Calculations on monoclinic Ba2CuO3Br (#12) with r2SCAN+rVV10 yield a magnetization M of 0.1 μB/atom. With r2SCAN+U, we obtain for triclinic FeSnF6 (#2) a heat of formation of -2.7 eV/atom. With GGA-PBE, we obtain for monoclinic Pr2Lu4O9 (#12) a mean atomic volume of 14 Å3/atom. With r2SCAN+rVV10, we obtain for TlAlCrF7 (P-1) a heat of formation of -3.2 eV/atom. Calculations on Cs4PtCO3 (P-6m2) with HSE yield a calculated bandgap of 2.9 eV. Calculations on monoclinic BaSiSe3 (#12) with r2SCAN+rVV10 yield a mean atomic volume of 30 Å3/atom. With r2SCAN+U, we obtain for Sr4Fe2Ru2O11 (I4/mmm) a heat of formation of -2.2 eV/atom. Calculations on orthorhombic YCo6 (#58) with r²SCAN yield a maximum local magnetic moment of 1.97 μ_B, a magnetisation μ0M of 1.25 T, an absolute spin polarisation at the Fermi level of 31 % and an energy gain of the FM state over the most stable alternative spin configuration of 145 meV per magnetic atom. Calculations on monoclinic CoNi3Zn2P2 (#6) with r²SCAN yield a calculated bandgap of 0.0 eV. With HSE, we obtain for trigonal LiYZnAs2 (#156) a calculated direct gap Eg^dir of 1.66 eV. Calculations on Na2ThGeSe4 (P2/m) with r2SCAN+rVV10 yield a mass density of 5.38 g cm⁻³, an E_compound − E_competing phases of 56 meV/atom and an E_coh of 4.27 eV/atom. With r2SCAN+rVV10, we obtain for Tl5Te2I (I4/mcm) a mean atomic volume of 34 Å3/atom. In the lab, AgCuS (Cmcm) shows a density of 6.26 g/cm³ (stromeyerite, from X-ray cell). Calculations on orthorhombic AgCuS (silver copper sulfide) (#63) with r2SCAN+rVV10 yield a mass density of 6.35 g cm⁻³ and an E_coh of 3.62 eV/atom. Calculations on orthorhombic BiAuOBr2 (#67) with r2SCAN+rVV10 yield a mean atomic volume of 24 Å3/atom. With GGA-PBE, we obtain for orthorhombic NaPr(CO3)2 (#26) a heat of formation of -2.1 eV/atom. Calculations on K2MnI4 (I-42m) with r2SCAN+U (remark: the magnetic order is undecided) yield a maximum local magnetic moment of 4.54 μ_B, a magnetisation μ0M of 0.14 T and an energy gain of the FM state over the most stable alternative spin configuration of 0.0 meV per magnetic atom. With r²SCAN, we obtain for tetragonal SmMo2Al4 (#139) a mean atomic volume of 17 Å3/atom. Calculations on TmPtGa (P-62m) with GGA-PBE yield a heat of formation of -1.1 eV/atom. With r2SCAN+U, we obtain for monoclinic NaFeO2 (sodium ferrite) (#9) a calculated bandgap of 3.3 eV. Calculations on VFe2B2 (Pmmn) with GGA-PBE yield a heat of formation of -0.5 eV/atom. With r2SCAN+rVV10, we obtain for orthorhombic HfPtGe (#62) a heat of formation of -1.0 eV/atom. With r²SCAN, we obtain for triclinic TiVO3N (#2) (nonmagnetic calculation) a mean atomic volume of 12 Å3/atom. With GGA-PBE, we obtain for orthorhombic TmNiB2 (#62) (remark: 4f moments left out) a magnetization M of 0.0 μB/atom. Calculations on NiMnCl4 (Fdd2) with r2SCAN+U yield a mean atomic volume of 21 Å3/atom.